Calculated properties

1. V_O + 2F defect close to the orthorhombic HfO$_{2}$(100)/amorphous SiO$_{2}$ interface, 0.7 Å into the orthorhombic HfO2 from interface 1: r2SCAN (remark: one site in one model; shallow levels aren't counted; includes a wider rearrangement of the stack) q$_{stable}$ at E$_{F}$ = E$_{VBM}$ of orthorhombic HfO$_{2}$ 2 e, stable charge q for E$_{F}$ at the CBM of orthorhombic HfO$_{2}$ 0.00 e
2. luzonite Ga$_{0.75}$Al$_{0.25}$As, F atom occupying an As lattice site, an ordered alloy: r²SCAN with HSE06 band edges (remark: a charge may not be stable) (0/2-) charge transition level above the VBM 1.40 eV, (0/2-) charge transition level below the CBM 0.27 eV
3. Rh in place of one Ti atom 2.2 Å below the TiN(100) surface: rev-vdW-DF2 height h of Rh above the top atoms of the bare surface -2.04 Å, Rh displacement from the ideal lattice site 0.16 Å, nearest-neighbor Rh–N distance 2.14 Å, nearest-neighbor Rh–Ti distance 2.82 Å, Bader charge on Rh 0.51 e, maximum atomic displacement d$_{max}$ in the host 0.36 Å
4. vacancy on an O site with F incorporated, near the interface of Al$_{2}$O$_{3}$ on GaAs(001) with As termination, 1.8 Å into the amorphous Al2O3 from interface 1, the upper As-terminated (001) face of GaAs against Al2O3: HSE06 (remark: one site in one model; its depth differs with its charge) net spin polarization N↑ − N↓ in charge state -1 0.00 μ_B, shortest bond length of the F atom, to Al, charge state -1 1.887 Å, IAO-based partial atomic charge on F at total charge -1 -0.50 e
5. ordered Hf$_{0.5}$Zr$_{0.5}$O$_{2}$ (Pc), C atom occupying an O lattice site paired with a Si atom occupying a Hf lattice site, polar orthorhombic phase, Hf and Zr in alternate (001) planes, charge -2, at a 4-fold site of O, C1 symmetry, local vibrational mode: the highest of 3: PBEsol at r²SCAN's lattice (remark: its lab check passed, but had no case like this; the structure may be metastable in r2SCAN) wave number within the harmonic approximation 878 cm⁻¹
6. LaAlO$_{3}$ (amorphous), reaction Al-O + CH3OH → Al-OCH3 + H-O of one molecule with one Al-O bond, at one 1.72 Å bond picked as typical, with the attacked Al bonded to 4 O, and the leaving O to 1 Al and 2 La at angles of 127° and 127° to the bond: r²SCAN+rVV10 (remark: this method missed its lab check on reaction energies; a learned potential made the glass; other bonds change too; the search is unsure in glasses with a metal; the molecule splits at another bond first; the attacked bond doesn't fully break) reaction energy relative to the gas-phase molecule and the pristine glass (negative = exothermic) 1.98 eV
7. alpha-Al2O3 (R-3c), Mo on Al's site, charge +1, spin 1, about C1 symmetry, nucleus: Mo with 6 O at 1.94 to 2.05 Å, part of the defect and with the most spin: HSE06 (remark: transition-metal guests' couplings missed their lab check; the orbital term is left out, and may be large) ⁹⁵Mo Fermi-contact hyperfine constant 89.8 MHz, anisotropic ⁹⁵Mo hyperfine constant b (A∥ = a + 2b) -13.5 MHz
8. TS1 for HF cleavage of the Si-N bond in Si(NH$_{2}$)(OH)$_{2}$-NH$_{2}$, a Si3N4 cluster model, in the presence of HCl in water, 3 further explicit waters, etchant at 1 mol/L, its parts already together, associative path; at this point: Si-F forms and H transfer: B3LYP-D4/C-PCM r(Si–N_leaving) 1.864 Å, imaginary-mode frequency ν$_{i}$ (magnitude) 216 cm⁻¹, Si···F distance for the bond being formed 2.249 Å, angle between the forming bond and the leaving-group bond 176 °
9. alpha-germanium, substitutional Ta, at the measured lattice, charge -1, spin 1, about Td symmetry, nucleus: Ge with 4 Ge at 2.44 to 2.45 Å, 4.03 Å from the atom with the most spin, mean of 12 alike: PBEsol on HSE06 geometries atomic spin population (Voronoi partitioning) 0.018 electrons
10. added oxygen atom in amorphous Ni$_{55}$W$_{45}$, in one cell, at the highest saddle of the easiest endless path, with nearby atoms Ni 1.85, W 2.04, W 2.05, W 2.07, Ni 2.14, W 2.49 Å away, without zero-point energy: PBEsol on rescaled r²SCAN geometries (remark: not checked against measurements; the glass itself settled at a site, which makes this unsure; a most stable site has a host atom moved to another place, and a lower one may have been missed; for H in metallic glasses such barriers are mostly above the measured ones; a learned potential made the glass) diffusion barrier 1.80 eV
11. aluminium (Fm$\bar{3}$m), Br–vacancy complex, Br next to 12 Al: r2SCAN Bader charge on Br -1.05 e, Bader atomic volume of bromine 22.9 Å^3
12. sinoite (disilicon dinitride oxide), vanadium atom occupying a Si lattice site, charge -1, spin 1, about C1 symmetry: HSE06 total spin-up minus spin-down population of the N atoms 0.09 electrons, total spin-up minus spin-down population of the O atoms 0.03 electrons, total spin-up minus spin-down population of the Si atoms 0.05 electrons, total spin-up minus spin-down population of the V atoms 1.83 electrons
13. dangling bond on a Ge atom bound to three Si atoms in the vicinity of the unstrained Si$_{0.75}$Ge$_{0.25}$(001)–SiO$_{2}$ interface, 0.5 Å into the Si0.75Ge0.25 from interface 2, total charge 0, reaction: Ge• + H2O → Ge-OH + H: RPBE + transition-state theory with a kT/h prefactor (remark: one path at one site in one model; the released atom ends up bonded, not free; the reactants have a lower arrangement; not checked against measurements) order of magnitude, log10(k/s⁻¹), of the forward rate with zero-point vibrational energy correction at 125 °C 3.4, order of magnitude, log10(k/s⁻¹), of the forward rate with zero-point vibrational energy correction at 400 °C 7.5
14. gas-phase dissociative electron attachment e⁻ + SePhCl → SeCl + Ph⁻: ωB97M-V//ωB97X-D3(BJ) (remark: not checked against measurements) thermochemical threshold at 0 K 1.97 eV
15. AlP (F-43m) with Te replacing 1.56% of the P atoms (3.8×10²⁰ cm⁻³), periodic array of neutral dopants, at the undoped r2SCAN lattice, no spin-orbit coupling: TASK on r²SCAN geometries (remark: the same calculation in HSE06 missed its lab check) E$_{F}$ − E$_{V}$ 2.683 eV, electron optical mass 0.367 m0, bare plasma frequency ω$_{p}$ 1.19 eV
16. amorphous GaZnO_x (Ga/Zn = 1/5), O atom (neighbours Ga at 1.85 Å (which has 4 O), Zn at 1.94 Å (4 O), Zn at 1.99 Å (4 O); 2.36 Å from the defect) at an O vacancy (charge +2; the missing O was bonded to 1 Ga and 2 Zn; nearest metals Zn at 2.0 Å, Zn at 2.7 Å, Ga at 2.7 Å, Zn at 2.8 Å and Zn at 3.0 Å), 1 eV broadening, energy scale calibrated to ZnO's measured peak: r²SCAN with half a core hole (remark: such values missed their lab check; a learned potential made the glass; includes a lasting rearrangement of the glass) O K-edge onset energy (σ = 0.25 Mb) 531.43 eV, O K-edge XAS intensity-weighted average energy (IWAE, 528–548 eV) 538.98 eV, oxygen K-edge absorption peak energy (1st of 3 peaks) 534.5 eV, absorption peak position E$_{peak}$ at the O K edge (peak 2 of 3) 536.4 eV, position of the 3rd of 3 oxygen K-edge X-ray absorption peaks 540.7 eV
17. (0001) surface of β-Si$_{3}$N$_{4}$ terminated by OH (6.0 nm⁻²) and NH (6.0 nm⁻²), etch step (*N)2(*NH)Si(OH) + HF(g) + NH3(g) → (*N)2SiF(OH)···*NH2 + NH3(g) (HF adding across the Si-N back bond (to *NH), with NH3 as the proton's relay), 1.50 nm² cell: r²SCAN+rVV10 (remark: a proton is already shared or passed in the adsorbed state; the saddle covers only a later part of the step; the surface is metastable, as it has a lower form) ZPE correction to the activation energy from the adsorbed state 0.03 eV
18. amorphous phase of In-Ga-Zn-O with 1:3:2 cation stoichiometry, O atom (bonded to 1 Ga and 3 Zn; 3.02 Å from the defect) at an O vacancy holding one H (charge -1; as H on metal; the missing O was bonded to 2 Ga and 2 Zn; nearest metals Ga at 1.8 Å, Zn at 2.2 Å, Ga at 2.4 Å, Zn at 3.3 Å and Ga at 3.6 Å): LAK on r²SCAN geometries (remark: such values missed their lab check; a learned potential made the glass; metals trap two of the electrons, and in HSE06 such forms are almost never as stable as charge +1) electric quadrupole coupling constant C_Q of the O-17 nucleus 2.43 MHz
19. tetragonal (P42/nmc) Hf0.5Zr0.5O2 with Al on 6.25% of the cation sites, Ti on 3.12% of the cation sites and compensating vacancies on 1.56% of the O sites, stress-free, one quasi-random Zr15Hf14Al2TiO63 cell: PBEsol (remark: the same calculation in r2SCAN+rVV10 missed its lab check; the tetragonal cell is distorted, and is tetragonal only on average) energy difference from the polar Pca2_1 phase, E − E(Pca2_1) -8.5 meV per formula unit
20. alpha-SnO (P4/nmm), Ta on Sn's site: HSE06 (remark: an unsure finite-size correction; spin-orbit coupling matters here, and is left out; less sure for a partly filled d or f shell; a charge may not be stable; this method missed its lab check) (2+/+) charge transition level above the VBM 0.15 eV, (2+/+) charge transition level below the CBM 0.19 eV
21. AlP (F-43m) with Zn on 1.56% of the Al sites (3.8×10²⁰ cm⁻³), periodic array of neutral dopants, at the undoped r2SCAN lattice, no spin-orbit coupling: TASK on r²SCAN geometries (remark: the same calculation in HSE06 missed its lab check) optical effective mass of the undoped host at the same hole concentration in the rigid-band approximation 0.618 m0, ħω_p (unscreened, undoped host in the RBA, equal hole density) 0.921 eV
22. amorphous phase of In-Ga-Zn-O with 10:1:1 cation stoichiometry, In atom (bonded to 5 O and 1 H; to 6 O without the defect; 2.17 Å from the defect) at an O vacancy holding two H (charge 0; as two H on metals; the missing O was bonded to 3 In and 1 Ga; nearest metals Ga at 1.8 Å, In at 2.3 Å, In at 2.4 Å, In at 2.5 Å and In at 3.6 Å): LAK on r²SCAN geometries (remark: such values missed their lab check, which had only other elements; a learned potential made the glass; includes a lasting rearrangement of the glass) ¹¹⁵In quadrupole coupling C_Q (eQV_zz/h) -177 MHz
23. α-cristobalite SiO$_{2}$(101) slab bearing 4.9 single silanols (≡Si-OH) per square nanometer of surface, band of the bend of OH bonded to Si (mixed with the Si-O stretch of OH bonded to Hf and Si; motion of the slab's own bonds; one mode per cell) at the reacting site after the step O-Hf(OMe)3* + H2S → O-Hf(OMe)2(SH)* + MeOH (earlier: Hf(OMe)4 monomer binds at O-H and loses OMe as MeOH), 1.6 nm² cell: r²SCAN+rVV10 (remark: such values missed their lab check in r2SCAN+rVV10; the product may have lower forms; less sure, as it couples to atoms that were held) wave number (harmonic) 850 cm⁻¹
24. [Ba(C$_{2}$H$_{4}$O$_{7}$P$_{2}$)(H$_{2}$O)$_{4}$]2- in aqueous media, distorted capped trigonal prismatic, singlet, ligand bound by 3 phosphoryl O, protonated at alcohol O; ligand, in any protonation state: 1-hydroxyethane-1,1-diphosphonate: B3LYP-D4/C-PCM with no outer waters largest harmonic wavenumber 3846 cm⁻¹
25. B–O bond scission by F⁻(aq) in the BF$_{2}$–OSi(OH)$_{3}$ cluster model of borosilicate glass, 3 further explicit waters, etchant at 1 mol/L, associative path: r²SCAN-D4/SMD//B3LYP-D4 (remark: this method missed its lab check; the vibrations don't confirm a saddle) maximum Gibbs energy rise from the reactants or any on- or off-path minimum to a later transition state at 25 °C 91.1 kJ/mol, log10 of the reaction rate per bond in 1/s from the Eyring equation at 25 °C with 1 M etchant -3.2
26. O vacancy with added H near the amorphous HfO$_{2}$/amorphous InGaZnO$_{4}$ interface, 0.8 Å into the amorphous InGaZnO4 from interface 1: HSE06 (remark: one site in one model; the passivant doesn't stay bonded at the defect) net spin polarization N↑ − N↓ in charge state +3 0.00 μ_B, shortest bond length of the H atom, to O, charge state +3 0.975 Å, IAO-based partial atomic charge on H at total charge +3 0.37 e
27. Sc-O bond breaking by F⁻(aq) in Sc$_{2}$O$_{3}$ modeled as a ScF$_{2}$(H$_{2}$O)-OSc(OH)$_{2}$(H$_{2}$O) cluster, 3 further explicit waters, etchant at 1 mol/L, a path on which the metal first binds the new group: ωB97M-V/C-PCM//B3LYP-D4 (remark: this method missed its lab check; the change with temperature is unreliable; the metal has fewer neighbors than in many solids, so may react far more easily than its film; the metal may hold too few waters; ωB97M-V's barriers on metals are below measured ones; forms with a further bridge, which can be much lower, were left out) log10 of the reaction rate per bond in 1/s from the Eyring equation at 80 °C with 1 M etchant 4.6
28. single In interstitial in amorphous SiOₓ, x = 1.75, mean over cells' lowest sites: r²SCAN+rVV10 on r²SCAN geometries (remark: not checked against measurements; the glass is a bond-switching model) (+/0) charge transition level above the VBM 3.17 eV
29. zinc-blende aluminium arsenide, O atom occupying an As lattice site, net spin 1 μB at charge 0 and 0 μB at charge -1: HSE06 (remark: one vibration describes it poorly; such values missed their lab check) dimensionless Huang–Rhys coupling constant S for the defect relaxing in charge state 0 from its charge -1 geometry 59, 1D effective phonon energy ħΩ, charge 0, 0/-1 CCD 15 meV, dimensionless Huang–Rhys coupling constant S for the defect relaxing in charge state -1 from its charge 0 geometry 29, 1D effective phonon energy ħΩ, charge -1, 0/-1 CCD 22 meV, emission FWHM at 0 K for hole capture in charge state -1 0.24 eV
30. amorphous InZnO_x (In/Zn = 1/5), Zn atom (bonded to 4 O at 1.89 to 2.06 Å), defect-free, quenched sample 4: r²SCAN with semicore states (remark: such values missed their lab check; a learned potential made the glass) ⁶⁷Zn quadrupolar coupling constant C_Q 32.5 MHz
31. amorphous phase of In-Ga-Zn-O with 1:3:6 cation stoichiometry, Zn atom (bonded to 4 O; 2.78 Å from the defect) at interstitial H (charge -1; as a hydroxyl; nearest metals Ga at 2.3 Å, Zn at 2.3 Å, Zn at 2.6 Å, Zn at 2.7 Å and Zn at 2.8 Å): r2SCAN (remark: such values missed their lab check; a learned potential made the glass; metals trap two of the electrons, and in HSE06 such forms are almost never as stable as charge +1) ⁶⁷Zn quadrupolar coupling constant C_Q 25.5 MHz, EFG asymmetry parameter η 0.54
32. interstitial H near the Al$_{2}$O$_{3}$/Si(001) interface, 0.8 Å into the amorphous Al2O3 from interface 2, the lower (001) face of Si against Al2O3, bonded to 1 O at charge +1, bonded to 1 Si at charge -1, Fermi level at the VBM of Si, against H2 molecules: r2SCAN (remark: one site in one model; not checked against measurements) defect formation energy in charge state +1 0.38 eV